{"formula": "cubic Tc3Re", "sg": "Pm-3m, No. 221", "xc": "anisotropic Eliashberg theory in PBEsol, with spin-orbit coupling", "superconducting transition temperature from anisotropic Eliashberg theory including spin-orbit coupling [K]": 15.1}